Task: estimate the r²SCAN result for As on Si's site next to Cl on C's site in 4H-SiC [P63mc] (in its lowest form at each charge) (remark: its two charges lie on unlike sites or axes; not checked against measurements).
Answer: transition level above valence band (+2/+1) 1.79 eV, pressure coefficient of the transition level's height above the valence band (+2/+1) 6 meV/GPa and pressure coefficient of the transition level's depth below the conduction band (+2/+1) -3 meV/GPa

Task: estimate the HSE06 on r2SCAN geometries result for an O atom (bonded to 1 Ga and 3 Zn; 2.75 Å from the defect) at an O vacancy holding two H (charge 0; as two H on metals; the missing O was bonded to 2 Ga and 1 Zn; nearest metals Zn at 1.7 Å, Ga at 2.3 Å, Ga at 2.3 Å, Zn at 3.4 Å and Ga at 3.4 Å) in non-crystalline Ga-Zn oxide of metal composition Ga:Zn = 1:2 (remark: such values missed their lab check; a learned potential made the glass).
Answer: quadrupole coupling C_Q of ¹⁷O 3.26 MHz

Task: estimate the r2SCAN+rVV10 result for one Pt adatom on Si(111):F (one F on each surface Si) (remark: this method missed its lab check on metal adatoms; the adatom is metastable, as it's lower once it enters or rearranges the surface; it lies within the top layers, so is no ordinary adatom; an idealized termination).
Answer: adsorption energy from the free atom (negative if bound) -5.064 eV

Task: estimate the PBEsol result for the band of the O-H stretch of hydrogen-bonded OH bonded to Si (one mode per cell) at the reacting site before the step O-MoOCl3* + NH3 → O-MoOCl2(NH2)* + HCl (earlier: MoOCl4 binds at O-H and loses Cl as HCl) on α-cristobalite SiO$_2$(101) surface with 4.9 single silanol groups per nm² (1.6 nm² surface cell).
Answer: mean length of the stretching bonds 0.985 Å

Q: What does PBEsol on HSE06 geometries give for a Si–vacancy defect pair (Si$_\text{As}$–Vac$_\text{Ga}$) in zinc-blende gallium(III) arsenide (charge -1, spin 1/2, about Cs symmetry, nucleus: As with 4 Ga at 2.45 to 2.47 Å, 4.0 Å from the atom with the most spin) (remark: this charge is never the stable one; not a gapped ground state in this method)?
A: The quadrupole coupling eQVzz/h of ⁷⁵As is 6.61 MHz and the net spin on the atom (in its Voronoi cell) is 0.025 electrons.

Task: estimate the ωB97M-V//r2SCAN+rVV10 result for the ligand transfer F* + SiCl(CH3)3 → Cl* + SiF(CH3)3, which hands Cl to a top Hf atom (originally bonded to 5 F and 1 O) on amorphous HfO$_2$ film surface carrying 6.7 fluorine atoms per nm² (1.19 nm² supercell) (remark: not checked against measurements; one patch of a glass that a learned potential made; the surface is metastable, as it has a lower form).
Answer: energy of the most strongly bound state found (relative to the separated reactants) -1.32 eV and reaction energy (from the most strongly bound state found to the separated products) 1.17 eV

Q: What does PBEsol on HSE06 geometries give for a Sr–vacancy defect pair (Sr$_\text{Hf}$–Vac$_\text{O}$) in ordered Hf$_{0.5}$Zr$_{0.5}$O$_2$ [Pc] (polar orthorhombic phase, Hf and Zr in alternate (001) planes, charge +1, spin 1/2, on the O site with 2 Hf and 1 Zr at a mean 2.11 Å, about C1 symmetry, nucleus: O with 2 Zr at 2.07 to 2.09 Å, 1 O at 2.20 Å, 1 Sr at 2.65 Å and 1 Hf at 2.83 Å, with the most spin) (remark: this charge is never the stable one)?
A: The isotropic ¹⁷O hyperfine coupling a is -32.9 MHz, the axial ¹⁷O hyperfine coupling b (A∥ = a + 2b) is -63.9 MHz, the quadrupole coupling eQVzz/h of ¹⁷O is -6.71 MHz and the net spin on the atom (in its Voronoi cell) is 0.420 electrons.

Q: What does HSE06 on r2SCAN geometries give for an In atom (bonded to 6 O; 2.83 Å from the defect) at interstitial H (charge +1; as a hydroxyl; nearest metals In at 2.5 Å, In at 2.6 Å, In at 2.7 Å, In at 2.8 Å and In at 2.9 Å) in amorphous In$_2$O$_3$ (a-In$_2$O$_3$) (remark: such values missed their lab check, which had only other elements; a learned potential made the glass)?
A: The quadrupole coupling C_Q of ¹¹⁵In is 144 MHz.

Task: estimate the r2SCAN+rVV10 result for Al,Mo co-doped antipolar orthorhombic Pbca HfO$_2$ with 12.5% Al and 6.25% Mo on the cation sites (cell and ions relaxed to zero stress, single Hf$_{26}$Al$_4$Mo$_2$O$_{64}$ SQS cell) (remark: not checked against measurements).
Answer: energy relative to the polar Pca21 phase 23.5 meV per formula unit

Q: What does r²SCAN give for a Be interstitial defect (Be$_\text{i}$) in α-quartz germania (at the lowest point of the migration energy curve) (remark: not checked against measurements)?
A: The lowest principal value of the elastic dipole (positive if it expands the crystal) (charge +2, Fermi level at the valence band top) is -3.4 eV, the middle principal value of the elastic dipole (positive if it expands the crystal) (charge +2, Fermi level at the valence band top) is 1.0 eV and the highest principal value of the elastic dipole (positive if it expands the crystal) (charge +2, Fermi level at the valence band top) is 2.2 eV.

Task: estimate the r2SCAN+rVV10 result for the initially bare (100) surface of ZrN after replacing 7.2 N per nm² with 3 F each (0.84 nm² supercell) (remark: a rebuilt layer, which a real surface needn't reach; from a provisional projection).
Answer: mean F-Zr ICOHP (added F bonded to 2 Zr) -3.70 eV and mean F-Zr bond order ICOBI (added F bonded to 2 Zr) 0.41

Q: What does optB86b-vdW on r2SCAN geometries give for Fe interstitial migration in molybdenum disilicide (MoSi$_2$) [I4/mmm] (remark: not checked against measurements; may not be converged with the cell's size)?
A: The solution energy at the highest saddle (against bulk Fe) is 5.70 eV.

Task: estimate the transition-state theory on rev-vdW-DF2//r2SCAN+rVV10 result for the etch step (*Ge)SiH2Cl + HCl(g) → *GeH + SiH2Cl2(g) (HCl breaking the last Si-Ge back bond) on Ge(111), with one H on each top Ge atom (1.25 nm² cell) (remark: r2SCAN+rVV10 missed its lab check on barriers).
Answer: log10 of the rate of crossing the barrier in s⁻¹ (from the gas at 1 Torr, per free site, 25 °C) -16.3, log10 of the rate of crossing the barrier in s⁻¹ (from the gas at 1 Torr, per free site, 250 °C) -8.2, log10 of the rate of crossing the barrier in s⁻¹ (from the gas at 1 Torr, per free site, 600 °C) -3.8, log10 of the rate constant of crossing the barrier in s⁻¹ (from the adsorbed state, 25 °C) -10.4 and log10 of the rate constant of crossing the barrier in s⁻¹ (from the adsorbed state, 250 °C) -1.1

Q: What does rev-vdW-DF2 give for Mo((CH3)3CN)2Cl2 adsorbed on Mo(110) precovered with 9.1 CO per nm² (1.75 nm² cell) (remark: the surface itself rearranges; the layer rearranges into a higher form than its reference, and a lower one may exist; it may split as it lands; a ligand has nearly left the adsorbed molecule)?
A: The longest C-N bond length within the adsorbate is 1.50 Å and the longest Mo-Cl bond length within the adsorbate is 2.98 Å.

Q: What does RPBE//r2SCAN+rVV10 give for diamond(111), with one H on each top C atom, after adsorbing 6.8 HF per nm² (0.88 nm² supercell) (remark: a rebuilt layer, which a real surface needn't reach; r2SCAN+rVV10 missed its lab check on level shifts)?
A: The shift of the vacuum level from the unmodified surface (against the potential deep in the slab) is 0.91 eV.

Task: estimate the CCSD(T)//ωB97X-D3(BJ) result for the gas-phase ion-pair formation e⁻ + ZrCl2(OMe)2 → ZrCl(OMe)2⁺ + Cl⁻ + e⁻ (remark: not checked against measurements).
Answer: thermochemical threshold energy at 0 K 8.06 eV

Task: estimate the LAK on r2SCAN geometries result for an In atom (bonded to 5 O; 3.22 Å from the defect) at an O vacancy with one H 2.8 Å away (charge -1; as H on metal; the missing O was bonded to 3 In; the metals nearest to the vacant site are In at 1.4 Å, Zn at 2.0 Å, Zn at 2.4 Å, In at 2.5 Å and Zn at 3.2 Å) in non-crystalline In-Zn oxide of metal composition In:Zn = 2:1 (remark: such values missed their lab check, which had only other elements; a learned potential made the glass; the structure isn't a minimum in HSE06; it may ionize in a larger cell; metals trap two of the electrons, and in HSE06 such forms are almost never as stable as charge +1).
Answer: quadrupole coupling C_Q of ¹¹⁵In -156 MHz

Q: What does PBEsol at r2SCAN's lattice give for a vacancy–H defect pair (Vac$_\text{O}$–H$_\text{i}$) in anatase titania [I4$_1$/amd] (charge state +1, C_2v symmetry) (remark: the H fills the vacancy)?
A: The mean distance from H to 3 Ti neighbours (for the defect's H, 72-site cell, one k-point) is 2.048 Å.

Q: What does binary-encounter-Bethe (BEB) theory on Hartree-Fock orbitals with an ωB97M-V threshold give for gaseous SbH2(NEt2) (name: (diethylamido)dihydridoantimony) (remark: this method missed its lab check)?
A: The peak total electron-impact ionization cross section is 18.3 Å².

Task: estimate the optB88-vdW//rev-vdW-DF2 result for the reaction Hf(HN(CH3)2)(N(CH3)2)(NH2)(Cp)* → Hf(N(CH3)2)(NH2)(Cp)* + HN(CH3)2* on Hf/N-terminated HfN(100) (remark: this method puts whole depositions too far uphill).
Answer: reaction energy (each species adsorbed separately) -0.80 eV

Task: estimate the DD-RSH-CAM result for a Pd dopant on a Mg site (Pd$_\text{Mg}$) in ordered Mg$_{0.5}$Zn$_{0.5}$Se [P-4m2] (ordered phase of the alloy).
Answer: highest stable charge 1 e and lowest stable charge -1 e

Q: What does RPBE on r2SCAN geometries give for a Ni interstitial defect (Ni$_\text{i}$) in titanium monosilicide (TiSi) [Pnma] (remark: not checked against measurements)?
A: The solution energy (against bulk Ni) is 1.37 eV.

Task: estimate the HSE06 on r2SCAN geometries result for a Ga atom (bonded to 5 O; 3.96 Å from the defect) at interstitial H (charge +1; as a hydroxyl; nearest metals Zn at 2.3 Å, Ga at 2.4 Å, Zn at 2.5 Å, Ga at 2.7 Å and Ga at 3.2 Å) in amorphous Ga-Zn oxide (Ga:Zn = 2:1) (remark: such values missed their lab check; a learned potential made the glass; includes a lasting rearrangement of the glass).
Answer: quadrupole coupling C_Q of ⁷¹Ga 11.1 MHz

Q: What does RPBE give for Mo at the Σ3 (111)[1-10] symmetric tilt grain boundary of bcc W (one segregated atom for every 0.70 nm² of boundary) (remark: the same calculation in r2SCAN missed its lab check)?
A: The segregation energy from a substitutional site in bulk W (negative if bound) (most stable site) is -0.11 eV.